Simulation summary

Formula & Symmetry & Case & Method & Computed smallest direct gap [eV] & experiment \\
\hline
Al$_6$P$_2$As$_3$Sb (010) surface & Cm, monoclinic & t$_{film}$ = 6.1 Å & HSE06@PBE & 1.867 & - \\
wurtzite ZnO & P63mc & (10-10) surface, 5.7 Å film & DFT-PBE & 1.305 & bulk ZnO (P63mc): band gap 3.3 eV (298 K) \\
ScGaZnO4 & R3m & - & HSE03 & 3.965 & - \\
CsNa$_2$BO$_3$ & - & (100) film, roughly 9 Å in thickness, outermost O sites occupied by Se & PBE0@PBE & 3.661 & - \\